Calculated properties

ordered AgI0.5Br0.5 [P4/mmm] / DFT (PBEsol) / density: 7.046 g/cc / average nearest-neighbor distance: 2.895 angstrom / Br–neighbour distance averaged over the 6 closest atoms: 2.920 angstrom / I–neighbour distance averaged over the 6 closest atoms: 2.920 angstrom
Mg2OsH6 [Fm-3m] / DFT (PBEsol) / average volume per atom: 8.0 Å3/atom
YAlO3 [Imma], neutral yttrium vacancy (VY), 40-atom supercell, referenced to the pure elements / r2SCAN meta-GGA / energy of formation: 13.63 eV
(100)-oriented PtPdSi2 surface [Pmn21], 5.3 Å thick / AM05 / electron work function: 4.66 eV
ordered AlAs0.5Sb0.5 [R3m] / DFT (PBEsol) / lattice parameter along the a axis: 4.185 angstrom / length of lattice vector c: 41.03 angstrom
Al6Se5S, sheet / DFT (PBEsol) / ionization potential (IP): 5.95 eV
AsSbSeTe2 [C2], iodine substituting for selenium (ISe) (next to 2 As and 4 Sb), substituted fraction x = 1/6 / DFT (PBE) / substitution energy E_sub: 0.08 eV
ordered YSc0.5In0.5N2 [I-4m2] / r2SCAN meta-GGA / elastic stiffness constant C33: 324.6 GPa / elastic stiffness constant C44: 105.3 GPa